Task: estimate the DFT-r2SCAN result for Cu2Sb-type MnAlGe in P4/nmm.
Answer: shear modulus μ 72.0 GPa, tensile modulus 177 GPa, Poisson's coefficient ν 0.23, density ρ 5.76 g/cm³, bulk modulus under hydrostatic loading 109 GPa and universal elastic anisotropy (A_U) 0.37
In the lab, it shows a density of 5.65 g/cm³ (tetragonal).

Task: estimate the r2SCAN+U result for AgMo2O2(PO4)(P2O7) in No. 14.
Answer: shear modulus μ 33.8 GPa, tensile modulus 85.9 GPa, Poisson's coefficient ν 0.27, density ρ 3.98 g/cm³, bulk modulus under hydrostatic loading 59.3 GPa and universal elastic anisotropy (A_U) 1.8

Task: estimate the DFT-r2SCAN result for intermetallic V2CrZn in No. 123.
Answer: shear modulus μ 85.1 GPa, tensile modulus 218 GPa, Poisson's coefficient ν 0.28, density ρ 7.04 g/cm³, bulk modulus under hydrostatic loading 166 GPa and universal elastic anisotropy (A_U) 0.31

Q: What does r2SCAN+U give for zinc chromium oxide (ZnCrO3) in No. 15?
A: The shear modulus μ is 58.1 GPa, the tensile modulus is 157 GPa, the Poisson's coefficient ν is 0.35, the density ρ is 5.21 g/cm³, the bulk modulus under hydrostatic loading is 175 GPa and the universal elastic anisotropy (A_U) is 1.3.

Q: What does DFT-r2SCAN give for LaBiO3 in R-3?
A: The shear modulus μ is 25.0 GPa, the tensile modulus is 64.9 GPa, the Poisson's coefficient ν is 0.30, the density ρ is 7.60 g/cm³, the bulk modulus under hydrostatic loading is 45.9 GPa and the universal elastic anisotropy (A_U) is 2.3.

Task: estimate the DFT-r2SCAN result for yttrium bismuth phosphide (Y5BiP4) in No. 166.
Answer: shear modulus μ 53.0 GPa, tensile modulus 131 GPa, Poisson's coefficient ν 0.24, density ρ 5.29 g/cm³, bulk modulus under hydrostatic loading 83.3 GPa and universal elastic anisotropy (A_U) 0.52

Q: What does DFT-r2SCAN give for Hf4SiC2Sb in No. 187?
A: The shear modulus μ is 81.6 GPa, the tensile modulus is 209 GPa, the Poisson's coefficient ν is 0.28, the density ρ is 11.3 g/cm³, the bulk modulus under hydrostatic loading is 160 GPa and the universal elastic anisotropy (A_U) is 0.60.

Q: What does DFT-r2SCAN give for Ho2ZnS4 in Pnma?
A: The shear modulus μ is 31.1 GPa, the tensile modulus is 81.8 GPa, the Poisson's coefficient ν is 0.31, the density ρ is 5.26 g/cm³, the bulk modulus under hydrostatic loading is 72.8 GPa and the universal elastic anisotropy (A_U) is 0.04.

Task: estimate the DFT-r2SCAN result for intermetallic Nb2Mn3Sn in No. 194.
Answer: shear modulus μ 81.8 GPa, tensile modulus 200 GPa, Poisson's coefficient ν 0.22, density ρ 8.01 g/cm³, bulk modulus under hydrostatic loading 121 GPa and universal elastic anisotropy (A_U) 0.05

Q: What does DFT-r2SCAN give for intermetallic NiCu3 in No. 65?
A: The shear modulus μ is 65.7 GPa, the tensile modulus is 176 GPa, the Poisson's coefficient ν is 0.34, the density ρ is 9.31 g/cm³, the bulk modulus under hydrostatic loading is 181 GPa and the universal elastic anisotropy (A_U) is 1.9.

Q: What does DFT-r2SCAN give for intermetallic Sr2InGa4Al3 in No. 115?
A: The shear modulus μ is 30.2 GPa, the tensile modulus is 77.0 GPa, the Poisson's coefficient ν is 0.27, the density ρ is 4.87 g/cm³, the bulk modulus under hydrostatic loading is 56.3 GPa and the universal elastic anisotropy (A_U) is 0.36.

Q: What does DFT-r2SCAN give for intermetallic Co2FeAl in No. 123?
A: The shear modulus μ is 121 GPa, the tensile modulus is 302 GPa, the Poisson's coefficient ν is 0.25, the density ρ is 7.33 g/cm³, the bulk modulus under hydrostatic loading is 202 GPa and the universal elastic anisotropy (A_U) is 0.70.

Task: estimate the DFT-r2SCAN result for intermetallic ZrNbMoIr in No. 216.
Answer: shear modulus μ 99.4 GPa, tensile modulus 259 GPa, Poisson's coefficient ν 0.30, density ρ 11.5 g/cm³, bulk modulus under hydrostatic loading 220 GPa and universal elastic anisotropy (A_U) 0.41

Task: estimate the DFT-r2SCAN result for cobalt palladium telluride (Co2PdTe4) in No. 227.
Answer: shear modulus μ 30.7 GPa, tensile modulus 82.6 GPa, Poisson's coefficient ν 0.34, density ρ 7.81 g/cm³, bulk modulus under hydrostatic loading 88.3 GPa and universal elastic anisotropy (A_U) 0.20

Q: What does DFT-r2SCAN give for HfPd4Al3 in R-3m?
A: The shear modulus μ is 37.0 GPa, the tensile modulus is 103 GPa, the Poisson's coefficient ν is 0.40, the density ρ is 9.30 g/cm³, the bulk modulus under hydrostatic loading is 167 GPa and the universal elastic anisotropy (A_U) is 2.4.

Q: What does DFT-r2SCAN give for yttrium nickel germanide (Y3Ni2Ge4) in No. 12?
A: The shear modulus μ is 59.0 GPa, the tensile modulus is 149 GPa, the Poisson's coefficient ν is 0.26, the density ρ is 6.64 g/cm³, the bulk modulus under hydrostatic loading is 102 GPa and the universal elastic anisotropy (A_U) is 0.61.

Task: estimate the DFT-r2SCAN result for intermetallic Sc3ZnAl2 in No. 123.
Answer: shear modulus μ 50.1 GPa, tensile modulus 125 GPa, Poisson's coefficient ν 0.25, density ρ 3.71 g/cm³, bulk modulus under hydrostatic loading 82.5 GPa and universal elastic anisotropy (A_U) 3.5

Q: What does r2SCAN+U give for MgVO(PO4) in No. 2?
A: The shear modulus μ is 68.1 GPa, the tensile modulus is 172 GPa, the Poisson's coefficient ν is 0.26, the density ρ is 3.47 g/cm³, the bulk modulus under hydrostatic loading is 116 GPa and the universal elastic anisotropy (A_U) is 0.62.

Q: What does DFT-r2SCAN give for La3AuGa2 in P4/mmm?
A: The shear modulus μ is 17.2 GPa, the tensile modulus is 47.1 GPa, the Poisson's coefficient ν is 0.37, the density ρ is 7.76 g/cm³, the bulk modulus under hydrostatic loading is 58.6 GPa and the universal elastic anisotropy (A_U) is 3.6.

Task: estimate the DFT-r2SCAN result for intermetallic ScTi2Al3 in No. 74.
Answer: shear modulus μ 68.6 GPa, tensile modulus 168 GPa, Poisson's coefficient ν 0.22, density ρ 3.57 g/cm³, bulk modulus under hydrostatic loading 101 GPa and universal elastic anisotropy (A_U) 0.87

Task: estimate the DFT-r2SCAN result for intermetallic Ta2MnPt9 in No. 123.
Answer: shear modulus μ 113 GPa, tensile modulus 295 GPa, Poisson's coefficient ν 0.31, density ρ 19.4 g/cm³, bulk modulus under hydrostatic loading 254 GPa and universal elastic anisotropy (A_U) 0.22

Task: estimate the DFT-r2SCAN result for BaCa2LaPd in P4/mmm.
Answer: shear modulus μ 14.6 GPa, tensile modulus 37.2 GPa, Poisson's coefficient ν 0.27, density ρ 3.88 g/cm³, bulk modulus under hydrostatic loading 26.5 GPa and universal elastic anisotropy (A_U) 0.45

Q: What does DFT-r2SCAN give for magnesium manganese sulfide (MgMnS2) in No. 160?
A: The shear modulus μ is 19.6 GPa, the tensile modulus is 53.1 GPa, the Poisson's coefficient ν is 0.35, the density ρ is 2.69 g/cm³, the bulk modulus under hydrostatic loading is 60.5 GPa and the universal elastic anisotropy (A_U) is 1.2.

Task: estimate the r2SCAN+rVV10 result for BaAg2GeTe3Se in No. 1.
Answer: shear modulus μ 11.5 GPa, tensile modulus 30.6 GPa, Poisson's coefficient ν 0.32, density ρ 6.01 g/cm³, bulk modulus under hydrostatic loading 25.3 GPa and universal elastic anisotropy (A_U) 1.8

Task: estimate the DFT-r2SCAN result for CaSnWO6 in P-31c.
Answer: shear modulus μ 50.0 GPa, tensile modulus 130 GPa, Poisson's coefficient ν 0.30, density ρ 6.07 g/cm³, bulk modulus under hydrostatic loading 92.7 GPa and universal elastic anisotropy (A_U) 0.94

Q: What does DFT-r2SCAN give for Y6GeS5 in C2/m?
A: The shear modulus μ is 56.1 GPa, the tensile modulus is 140 GPa, the Poisson's coefficient ν is 0.24, the density ρ is 4.84 g/cm³, the bulk modulus under hydrostatic loading is 91.2 GPa and the universal elastic anisotropy (A_U) is 1.0.

Q: What does DFT-r2SCAN give for ordered GeSe0.8S0.2 in No. 12?
A: The shear modulus μ is 49.3 GPa, the tensile modulus is 117 GPa, the Poisson's coefficient ν is 0.19, the density ρ is 5.44 g/cm³, the bulk modulus under hydrostatic loading is 62.8 GPa and the universal elastic anisotropy (A_U) is 0.96.

Task: estimate the DFT-r2SCAN result for lithium ruthenium oxide (Li3RuO4) in No. 13.
Answer: shear modulus μ 64.8 GPa, tensile modulus 160 GPa, Poisson's coefficient ν 0.23, density ρ 4.35 g/cm³, bulk modulus under hydrostatic loading 98.8 GPa and universal elastic anisotropy (A_U) 0.54

Q: What does DFT-r2SCAN give for niobium gallium carbide (Nb3GaC) in No. 63?
A: The shear modulus μ is 98.6 GPa, the tensile modulus is 256 GPa, the Poisson's coefficient ν is 0.30, the density ρ is 8.05 g/cm³, the bulk modulus under hydrostatic loading is 207 GPa and the universal elastic anisotropy (A_U) is 1.1.

Q: What does r2SCAN+rVV10 give for silver indium selenide (AgInSe2) in No. 160?
A: The shear modulus μ is 8.4 GPa, the tensile modulus is 23.9 GPa, the Poisson's coefficient ν is 0.42, the density ρ is 5.69 g/cm³, the bulk modulus under hydrostatic loading is 49.6 GPa and the universal elastic anisotropy (A_U) is 1.9.
Measurements on AgInSe2 (chalcopyrite, I-42d) find a density of 5.82 g/cm³ (298 K) and a bulk modulus of 42 GPa.

Q: What does DFT-r2SCAN give for Ba2IrPdIn4 in Amm2?
A: The shear modulus μ is 24.5 GPa, the tensile modulus is 62.8 GPa, the Poisson's coefficient ν is 0.28, the density ρ is 8.02 g/cm³, the bulk modulus under hydrostatic loading is 42.4 GPa and the universal elastic anisotropy (A_U) is 1.1.

Task: estimate the DFT-r2SCAN result for strontium copper aluminum germanide (Sr2Cu3AlGe4) in No. 115.
Answer: shear modulus μ 43.2 GPa, tensile modulus 109 GPa, Poisson's coefficient ν 0.27, density ρ 6.02 g/cm³, bulk modulus under hydrostatic loading 77.9 GPa and universal elastic anisotropy (A_U) 0.28